Calculations on tetragonal barium copper silver carbide (Ba₂CuAgC) (P4/mmm) with HSE06 yield a N(E) within ~0.2 eV of E_F of 0.340 states/eV per atom.